Simulation summary

According to GGA-PBEsol, TiZrC2 [P4/mmm] (remark: without LO-TO splitting) has a highest zone-center phonon frequency of 639 cm-1.